Computed values

Calculations on a Ru_Ti center in triclinic MnTiVSe₄ in #1 (on 1 of 4 sublattice sites) with HSE yield a calculated widest gap near the Fermi level of 1.155 eV, a calculated gap between filled and empty levels of 1.155 eV, a net spin moment of the cell of 0.000 μB and a largest spin moment on one atom of 4.524 μB.
With GGA-PBEsol, we obtain for the (100) monoclinic Ge₁₁C surface in #5 (thickness t = 12.2 Å) a work function of 4.39 eV.
Calculations on a thin (0001)-oriented layer of CaAu₃Zn₃ (thickness ≈ 10 Å, indices referred to the ordered cell, La substituted for the outermost Ca) with GGA-PBEsol yield a work function of 3.32 eV.
Calculations on a V_O⁰ center (site 6 of 6) in monoclinic CdSnO₂ in #6 (24-atom supercell, elemental reference states) with r²SCAN (remark: doubtful: it includes the strain energy of another functional's geometry) yield a defect formation energy of 3.13 eV.
Calculations on HfSn3S4Se2Te2 in Cm with rev-vdW-DF2 yield an energy of formation of -0.56 eV/atom.
Calculations on SbVO4 in I41/a with GGA-PBEsol yield a hole mass (harmonic mean over directions) of 0.856 m_e and a highest zone-centre vibration of the computed cell of 768.5 cm⁻¹.
Calculations on an As_Ti center in trigonal titanium disilicide in #153 (on 1 of 9 sublattice sites) with HSE yield a substitution energy of 4.25 eV.
With r²SCAN, we obtain for the (110) tetragonal CaMg₂Y₃ surface in #123 (thickness t = 7.9 Å) a density of states within about 0.2 eV of the Fermi level of 1.080 states/eV per atom.
With optB86b-vdW, we obtain for the (010) surface of Au4Al in Cmmm (19.5 Å film) a calculated band gap of 0.00 eV. In experiments on bulk Au4Al (P213), the band gap is 0 eV (a metal, no gap).
Calculations on the (100) tetragonal Ba₂InO₃Cl surface in #129 (thickness t = 10.5 Å) with HSE yield an electron affinity of 2.38 eV.
Calculations on monoclinic Ir₇NiSnGe₃ in #8 with SevenNet-l3i5 (machine-learned potential) yield a shear modulus (Hill average) of 52.09 GPa, a Young's modulus (Hill average) of 145.1 GPa, a highest zone-centre vibration of the computed cell of 245.0 cm⁻¹, an energy of mixing from Ir7NiGe4 and Ir7NiSn4 in the C2/m structure of 6.607 meV/atom, a Poisson's ratio (Hill average) of 0.392 and a longitudinal speed of sound in a polycrystal of 4.268 km/s.
With GGA-PBEsol, we obtain for an In_Al⁰ center (site 4 of 4) in monoclinic In₂Al₂N₃Sb in #6 (32-atom supercell, elemental reference states) a defect formation energy of 2.38 eV.
With SevenNet-0+D3(BJ) (machine-learned potential), we obtain for a neutral O interstitial in CdSn3Zn2O6 in Cm (24-atom cell, from the pure elements) a defect formation energy of -1.31 eV.
With GGA-PBEsol, we obtain for the (11-20) surface of BaLaNO in R3m (11.3 Å film) an electron affinity of 1.18 eV.
With r2SCAN+D3(BJ)-ATM, we obtain for the (10-10) hexagonal ScV₂B₆ surface in #191 (thickness t = 13.6 Å) a calculated band gap of 0.00 eV.
With GGA-PBEsol, we obtain for a Ga_Cd center (site 1 of 2) in orthorhombic ordered Mg₀.₂₅Cd₀.₇₅Te in #25 (on 1 of 12 sublattice sites) a substitution energy of 0.93 eV.
Calculations on a Eu_Sr center (6-fold site) in rhombohedral Sr₂RuAgO₆ in #146 (on 1 of 8 sublattice sites) with GGA-PBEsol yield a net spin moment of the cell of 11 μB and a largest spin moment on one atom of 6.210 μB.
Calculations on a Cr_Te center (3-fold site) in β-arsenic telluride in #166 (on 1 of 21 sublattice sites) with r²SCAN (remark: doubtful: the moment doesn't fit the electron count, so bands are partly filled on this k-mesh) yield a net spin moment of the cell of 3.384 μB and a largest spin moment on one atom of 3.429 μB.
With r2SCAN+SOC, we obtain for an Er_Mo center in hexagonal MgMoN₂ in #194 (on 1 of 8 sublattice sites) (remark: doubtful) a net spin moment of the cell of 3.355 μB, a largest spin moment on one atom of 2.982 μB and a largest orbital moment on one atom, in size of 2.265 μB.
With r2SCAN+rVV10, we obtain for rhombohedral Sr₂NiCu in #160 an energy of formation of -0.02 eV/atom.
With GGA-PBEsol, we obtain for an O_F center in trigonal AgTeF₆ in #163 (on 1 of 24 sublattice sites) a lattice constant a of 5.684 Å, a lattice constant c of 10.42 Å, a mean distance from the doped site to its nearest neighbour of 1.810 Å and a change in volume per atom of -1.835 %.
Calculations on the (010) surface of Hf2Se3 in C2/c (11.1 Å film) with GGA-PBEsol yield a calculated band gap of 0.00 eV.
Calculations on a sheet of SnHfSe3 in P21/m (2 layers) with optB88-vdW yield a cleavage energy of 0.30 J/m2.
Calculations on orthorhombic Y₃InS in #63 with r²SCAN yield a lattice constant a of 3.966 Å, a lattice constant b of 12.95 Å and a lattice constant c of 10.30 Å.
With r2SCAN+D3(BJ)-ATM, we obtain for TiAu2 in I4/mmm a net moment of 0.18 μB/atom.
Calculations on a V_Sn⁰ center in orthorhombic ordered Sn₀.₁₂₅Ge₀.₈₇₅ in #44 (32-atom simulation cell, Ge-rich chemical potentials) with GGA-PBEsol yield a defect formation energy of 2.39 eV.
Calculations on a V_S⁰ center (site 3 of 5) in trigonal W₂MoS₅Te in #156 (supercell of 36 atoms) with r2SCAN+rVV10 yield a calculated gap between filled and empty levels of 0.000 eV.
Calculations on a Sb_Te⁰ center in orthorhombic AuSbTe₂ in #65 (32-atom supercell, elemental reference states) with HSE (remark: doubtful: it includes the strain energy of another functional's geometry) yield a defect formation energy of -0.08 eV.
Calculations on C40 TaGe2 in P6422 with PET-OMat-S (machine-learned potential) yield an elastic constant C44 of 89.53 GPa, a Poisson's ratio (Hill average) of 0.251, a longitudinal speed of sound in a polycrystal of 4.982 km/s, a transverse speed of sound in a polycrystal of 2.873 km/s and an elastic Debye temperature of 373.4 K.
With GGA-PBEsol, we obtain for In2Al2AsSb3 in P-4m2 a calculated gap between filled and empty levels of 0.145 eV.
With r2SCAN+SOC, we obtain for tetragonal Ni₂ZrGe₂ in #129 a density of states within about 0.4 eV of the Fermi level of 0.502 states/eV per atom.
Calculations on a 2D slab of orthorhombic ZrSSe in #31 (5-layer) with HSE06+D3 (remark: doubtful: the cell may not be fully relaxed) yield a calculated smallest direct gap of 1.446 eV.